MS0 gives N_i^0 in rhombohedral HfZrAsP (R3m) (28-atom supercell) an electronic density of states near the Fermi level (within about 0.4 eV) of 0.212 states/eV per atom. DFT (PBEsol) gives triclinic Zr4Os intermetallic (P-1) an electronic density of states near the Fermi level (within about 0.4 eV) of 1.060 states/eV per atom, a Voigt–Reuss–Hill shear modulus of 53.92 GPa, a polycrystalline Young's modulus (Hill) of 140.9 GPa, a Poisson's ratio from the Hill-averaged bulk and shear moduli of 0.307, a longitudinal wave velocity of the polycrystalline aggregate of 4.585 km s⁻¹ and a transverse elastic wave velocity in the polycrystal of 2.421 km s⁻¹. HSEsol gives Zn_Ni (14-fold site) in orthorhombic Ni3B (trinickel boride) (Cmcm) (sublattice concentration 1/18) an electronic density of states near the Fermi level (within about 0.4 eV) of 0.374 states/eV per atom. r2SCAN meta-GGA gives Bi_Si (9-fold site) in hexagonal ScRuSi (scandium ruthenium silicide) (P-62m) (sublattice concentration 1/9) an electronic density of states near the Fermi level (within about 0.4 eV) of 0.315 states/eV per atom. r2SCAN+rVV10 gives Mn_Zr^0 in hexagonal Sc3Zr3MnSb2 (scandium zirconium manganese antimonide) (P-62m) (27-atom supercell) an electronic density of states near the Fermi level (within about 0.4 eV) of 0.746 states/eV per atom, a spin polarization around the Fermi energy of 25.83 %, a total magnetic moment per cell of 8.693 μ_B and a maximum site-projected spin moment of 4.076 μ_B. r2SCAN meta-GGA gives a neutral Sb vacancy (next to 6 Sb) in SnSb3 (Pmm2) (32-atom cell) an electronic density of states near the Fermi level (within about 0.4 eV) of 0.444 states/eV per atom. r2SCAN meta-GGA predicts that tetragonal MoPd6Al intermetallic (P4/mmm) has an electronic density of states near the Fermi level (within about 0.4 eV) of 0.532 states/eV per atom, a spin polarization around the Fermi energy of 40.73 % and a maximum site-projected spin moment of 1.062 μ_B. r2SCAN meta-GGA predicts that tetragonal ZrTa5Ir2 intermetallic (P-4m2) has an electronic density of states near the Fermi level (within about 0.4 eV) of 0.502 states/eV per atom and an energy of mixing ΔE_mix (reference states: Zr3Ir and Ta3Ir, both in space group Pm-3n) of 20.64 meV atom⁻¹. HSE06 hybrid DFT gives a neutral Ag vacancy in La5Ag2Sb (I4/mcm) (32-atom cell) an electronic density of states near the Fermi level (within about 0.4 eV) of 0.947 states/eV per atom. SCAN+rVV10 gives Sb_Se (site 4 of 4) in monoclinic TaW3S4Se4 (Cm) (sublattice concentration 1/8) an electronic density of states near the Fermi level (within about 0.4 eV) of 0.236 states/eV per atom. HSE06 hybrid DFT gives Sb_Bi in tetragonal Sc4BBi2 (I4/mmm) (sublattice concentration 1/10) an electronic density of states near the Fermi level (within about 0.4 eV) of 0.499 states/eV per atom. r2SCAN+SOC gives Sc_Ta in orthorhombic TaFeAs (tantalum iron arsenide) (Pnma) (sublattice concentration 1/8) an electronic density of states near the Fermi level (within about 0.4 eV) of 0.538 states/eV per atom. r2SCAN+D3(BJ) gives NbW2S3Te3 (Cm) an electronic density of states near the Fermi level (within about 0.4 eV) of 0.323 states/eV per atom. DFT (PBEsol) predicts that hexagonal Y5NiPb3 intermetallic (P63/mcm) has an electronic density of states near the Fermi level (within about 0.4 eV) of 0.756 states/eV per atom. WC predicts that Pd substituting for Ni (site 1 of 2) in Zr2Ni2P3 (P-1) (1 in 8) has an electronic density of states near the Fermi level (within about 0.4 eV) of 0.454 states/eV per atom. optB88-vdW gives Nb_Ta (next to 3 S and 3 Se) in trigonal Ta2Mo2S5Se3 (P3m1) (sublattice concentration 1/6) an electronic density of states near the Fermi level (within about 0.4 eV) of 0.377 states/eV per atom.